Task: estimate the HSE06 hybrid DFT result for an O monovacancy paired with an Al dopant on a Ge site in rutile germanium(IV) oxide (space group P4$_{2}$/mnm, tetragonal) (charge 0, spin 1/2, about C2v symmetry, nucleus: Al with 5 O at 1.77 to 1.86 Å, part of the defect, 3.72 Å from the atom with the most spin) (remark: this charge is never the stable one; the isotropic part lacks core polarization).
Answer: isotropic ²⁷Al HFCC 3.29 MHz and axial part b of the aluminum-27 hyperfine interaction (A∥ = A$_{iso}$ + 2b) 1.27 MHz

Q: What does DD-PBE0 on HSE06 geometries give for S on N's site next to Ti on Al's site in wurtzite AlN (space group P63mc) (charge +1, spin 1/2, about Cs symmetry, nucleus: Al with 3 N at 1.85 to 1.86 Å and 1 S at 2.21 Å, 3.79 Å from the atom with the most spin, mean of 2 alike) (remark: the isotropic part lacks core polarization)?
A: The isotropic ²⁷Al HFCC is 9.04 MHz and the axial part b of the aluminum-27 hyperfine interaction (A∥ = A$_{iso}$ + 2b) is 1.27 MHz.

Q: What does r2SCAN on HSE06 geometries give for Mg on Al's site in α-Al2O3 (space group R-3c) (charge +1, spin 1, about C1 symmetry, nucleus: Al with 6 O at 1.83 to 1.99 Å, 6.6 Å from the atom with the most spin) (remark: the isotropic part lacks core polarization)?
A: The isotropic ²⁷Al HFCC is -9.78 MHz and the axial part b of the aluminum-27 hyperfine interaction (A∥ = A$_{iso}$ + 2b) is 0.27 MHz.

Task: estimate the r2SCAN on HSE06 geometries result for Al on Sn's site next to Al on Sn's site in rutile SnO2 (space group P42/mnm) (charge -1, spin 1/2, about Cs symmetry, nucleus: Al with 6 O at 1.89 to 2.11 Å, part of the defect, 2.11 Å from the atom with the most spin) (remark: the isotropic part lacks core polarization).
Answer: isotropic ²⁷Al HFCC -13.8 MHz and axial part b of the aluminum-27 hyperfine interaction (A∥ = A$_{iso}$ + 2b) 0.66 MHz